DFT results

| crystal | symmetry | theory | result |
|---|---|---|---|
| Ra2NiN2 | I4/mmm | r2SCAN | NN Ni–N separation 1.74 angstrom; NN Ra–N separation 2.91 angstrom |
| La3Co7Pd2 | R-3m | r2SCAN | minimum Co–Co interatomic distance 2.50 angstrom; NN Co–Pd separation 2.64 angstrom; NN La–Pd separation 2.92 angstrom; NN La–Co separation 2.95 angstrom |
| Ag2Zn | I4/mmm | r2SCAN | NN Ag–Zn separation 2.74 angstrom |
| Y3InO | Pm-3m | r2SCAN | NN Y–O separation 2.39 angstrom; NN Y–In separation 3.37 angstrom |
| Cs3WS4 | Pnma | r²SCAN+rVV10 | NN W–S separation 2.24 angstrom; NN Cs–S separation 3.42 angstrom |
| Ti3Cu2O | P4132 | r2SCAN | NN Ti–O separation 2.10 angstrom; minimum Cu–Cu interatomic distance 2.48 angstrom |
| Cu6InSn | Pmm2 | r2SCAN | minimum Cu–Cu interatomic distance 2.54 angstrom; NN Cu–In separation 2.71 angstrom; NN Cu–Sn separation 2.71 angstrom |
| Sr2GaGe6 | C2/m | r2SCAN | minimum Ge–Ge interatomic distance 2.46 angstrom; NN Ga–Ge separation 2.60 angstrom; NN Sr–Ge separation 3.25 angstrom |
| Ca2AuZn3Ge4 | P-4m2 | r2SCAN | NN Zn–Ge separation 2.41 angstrom; NN Au–Ge separation 2.60 angstrom; NN Ca–Ge separation 3.21 angstrom |
| ZrAu4Zn3 | R-3m | r2SCAN | NN Au–Zn separation 2.64 angstrom; NN Zr–Au separation 2.88 angstrom |
| C12H16N2O12 | P-1 | r²SCAN+rVV10 | NN H–O separation 0.98 angstrom; NN C–H separation 1.08 angstrom; NN C–O separation 1.23 angstrom; NN C–N separation 1.33 angstrom |
| TiH2Se2 | C2/m | r²SCAN+rVV10 | minimum H–H interatomic distance 0.75 angstrom; NN Ti–Se separation 2.55 angstrom |
| Y4Sc3Rh2 | C2/m | r2SCAN | NN Sc–Rh separation 2.63 angstrom; NN Y–Rh separation 2.80 angstrom; NN Y–Sc separation 3.40 angstrom |
| ScZrSb2 | R-3m | r²SCAN+rVV10 | NN Sc–Sb separation 2.91 angstrom; NN Zr–Sb separation 2.93 angstrom |
| VCr2Rh5 | I4/mmm | r2SCAN | NN Cr–Rh separation 2.67 angstrom; minimum Rh–Rh interatomic distance 2.67 angstrom; NN V–Rh separation 2.67 angstrom |
| Sc4Co2Rh | R-3m | r2SCAN | NN Sc–Co separation 2.67 angstrom; NN Sc–Rh separation 2.75 angstrom |